DFT results

A (112)-oriented surface of Fe3Pd4 (C2/m) was studied in DFT-r2SCAN, where its work function Φ equals 4.71 eV. Within DFT-r2SCAN, a (11-2)-oriented surface of Li4MgHg (P2_1/m) is found to have a work function Φ of 3.09 eV. A (110)-oriented surface of Zr3PbC (Pm-3m) was studied in DFT-r2SCAN, where its work function Φ equals 3.00 eV. Within vdW-DF3-opt2, a (001)-oriented surface of Nb3Te2 (I4/mmm) is found to have a work function Φ of 4.08 eV. Within DFT-r2SCAN, a (211)-oriented surface of Nb3Al2 (P4/mbm) is found to have a work function Φ of 4.40 eV. Within DFT-r2SCAN, a (0001)-oriented surface of Zr5ZnSn3 (P6_3/mcm) is found to have a work function Φ of 3.43 eV. Within DFT-r2SCAN, a (010)-oriented surface of Sn7VO16 (Immm) is found to have a work function Φ of 5.64 eV. Within r2SCAN+rVV10, a (10-11)-oriented surface of Zr3Ta2Ga3 (P6_3/mcm) is found to have a work function Φ of 3.69 eV. Within DFT (LDA), a (20-1)-oriented surface of GaZr6N3 (P2_1/m) is found to have a work function Φ of 4.20 eV. A (20-3)-oriented surface of Zr8CO3 (C2/m) was studied in DFT-PBEsol, where its work function Φ equals 3.67 eV. A (10-1)-oriented surface of NbSe3 (P2_1/m) was studied in r2SCAN+rVV10, where its work function Φ equals 4.96 eV. The (110) surface of Sm3GaC (Pm-3m) was studied in DFT-r2SCAN, where its work function Φ equals 2.26 eV. A (213)-oriented surface of CoIr3 (I4/mmm) was studied in DFT-r2SCAN, where its work function Φ equals 5.01 eV. Within DFT-r2SCAN, the (011) surface of Y2Rh2In (Immm) is found to have a work function Φ of 3.25 eV. A (110)-oriented surface of MnCoP2 (Pmc2_1) was studied in DFT-r2SCAN, where its work function Φ equals 5.12 eV. Within DFT (LDA), a (11-24)-oriented surface of BaPdZn (P6_3/mmc) is found to have a work function Φ of 3.00 eV. Within DFT-r2SCAN, the (116) surface of MnPd7As2 (I4/mmm) is found to have a work function Φ of 4.80 eV. Within DFT-r2SCAN, a (011)-oriented surface of ZrWMo (Imma) is found to have a work function Φ of 3.06 eV. Within DFT-r2SCAN, a (010)-oriented surface of Y2PtS (Cmcm) is found to have a work function Φ of 2.58 eV. A (110)-oriented surface of ZrTiMo (Imma) was studied in DFT-r2SCAN, where its work function Φ equals 3.64 eV. Within DFT-r2SCAN, a (201)-oriented surface of Nb6OsPd (Pm-3) is found to have a work function Φ of 4.02 eV. Within r2SCAN+rVV10, a (110)-oriented surface of ZrRhCu2 (I4/mmm) is found to have a work function Φ of 4.57 eV. A (010)-oriented surface of YPdCd2 (Cmcm) was studied in DFT-r2SCAN, where its work function Φ equals 3.34 eV. A (100)-oriented surface of TiVC (I-42d) was studied in DFT-PBEsol, where its work function Φ equals 3.56 eV.